HfW3C4 in R3m; r2SCAN; net magnetic moment μ 0.00 μ_B/atom
MgBeSn2As4 in I-4; G0W0 from r2SCAN; calculated Eg^G₀W₀ 1.41 eV
L10 PtHg, (210) surface plane; r2SCAN; WF 4.64 eV
Na3Ni2O6 in C2/m; r2SCAN; volume 10.7 Å3/atom
ε-tricopper antimonide in Pmmn; PBEsol; net magnetic moment μ 0.00 μ_B/atom
Cd4Nb2O9 in P-3c1, (0001) surface plane; r2SCAN; surface energy σ 0.74 J/m^2
Rb5LiPu6Cl36 in R3; r2SCAN+U (remark: the magnetic order is undecided); net magnetic moment μ 0.00 μ_B/atom
CuHg2Cd8MoTe8Se4 in Cm; r2SCANh; calculated smallest direct gap 0.81 eV; mass density 6.11 g/cc; E_compound − E_competing phases 128 meV per atom